First-principles data

When V3Mo5 (space group P4/mmm) is calculated with GGA-PBEsol, the minimum optical phonon frequency ω_min at the Γ point (imaginary modes negative) is 70.19 cm^-1.